Computed values

[DFT (PBEsol)] Zn3HgW2O8 in P1: static dielectric constant κ = 20.5
[HSE06 hybrid DFT] AgAuZr₂ in Cmmm, no. 65, on the lattice of Zr2AuZn: calculated energy gap = 0.00 eV
[r2SCAN meta-GGA] CuZrGe in P4/nmm, no. 129: cell parameter a = 3.813 angstrom, cell length c = 6.717 angstrom, ρ = 7.735 g/cm^3, average distance from each atom to its closest neighbor = 2.591 angstrom
[MACE-MPA-0 (machine-learned potential)] ordered LaOBr₀.₂₅Cl₀.₂₅I₀.₅ in I4mm, no. 107: isotropic shear modulus μ (Hill approximation) = 13.35 GPa, modulus of elasticity (Hill average) = 31.19 GPa, highest Γ-point phonon frequency of the simulation cell = 501.9 cm-1, mixing enthalpy with respect to P4mm La₂O₂ClI and P4mm La₂O₂BrI = 5.966 meV atom⁻¹, Voigt-Reuss-Hill Poisson ratio ν_VRH = 0.168, vL (polycrystal) = 2.504 km s⁻¹
[PBEsol+SOC] ordered Cs₀.₅Rb₀.₅VN₂ in F-43m, no. 216 (remark: doubtful): harmonic mean of the directional hole effective masses = 0.254 m0
[CHGNet 0.3.0 (machine-learned potential)] alpha-PbO2-type stannic oxide in Pbcn, no. 60, +2.4% biaxial strain in the (001) plane, other dimensions held: strain-induced change in total energy = 11.55 meV atom⁻¹, mean biaxial stress (tension positive) = 5.957 GPa
[BLYP] Sn₂PtCdO₆ in Cmmm, no. 65, +0.75% uniaxial strain along [001]: V/N = 14.0 Å^3/atom
[r2SCAN meta-GGA] Mg2MnRuAl2 in Cmmm: electronic DOS in a window of about ±0.4 eV centered on the Fermi energy = 0.472 states/eV per atom, near-EF spin polarization = -33.44 %, highest Γ-point phonon frequency of the simulation cell = 377.3 cm-1, maximum spin magnetic moment on a single atom = 3.461 Bohr magnetons, mixing enthalpy with respect to Pmmm MgRuAl and Pmmm MgMnAl = -28.66 meV atom⁻¹
[HSE06 hybrid DFT] Ca₄OS₃ in Pmn2₁, no. 31, +1.2% shear strain between [100] and [010]: min. optical phonon freq. at Γ (imag. as negative) = 48.43 cm-1
[DFT (PBEsol)] Al₃IrRu₄Ti₂ in P4mm, no. 99 (remark: without LO-TO splitting): ω_max(Γ) = 386 cm-1
[HSE06 hybrid DFT] CsCu3S2 in C2/m: V/N = 20.2 Å^3/atom
[optPBE-vdW] ZnAu₂SiTe₄ in I-4, no. 82: E_form = -0.10 eV atom⁻¹
[WC] AuBiS2 in R-3m, +0.75% biaxial strain in the (0001) plane: calculated energy gap = 0.57 eV
[PBEsol on HSE06 bands + SOC] Ga₂InP₃ in I-4m2, no. 119: basal-plane hole mobility at 300 K = 288.2 cm2/V·s, mobility of holes in the c direction at 300 K = 243.0 cm2/V·s, mean μp within the strained plane at T = 300 K = 288.2 cm2/V·s, p-type carrier mobility at 300 K, perpendicular to the plane of applied strain = 243.0 cm2/V·s
[r2SCAN meta-GGA] RbMoTeO6 in P312, -0.5% uniaxial strain along [0001]: V/N = 16.8 Å^3/atom
[DFT (PBEsol)] AlBAs₂ in R3m, no. 160: cell parameter a = 3.677 angstrom, cell length c = 18.62 angstrom, ρ = 4.287 g/cm^3, average distance from each atom to its closest neighbor = 2.179 angstrom, minimum first-shell distance around Al = 2.357 angstrom, first-shell Al bond distance (max.) = 2.467 angstrom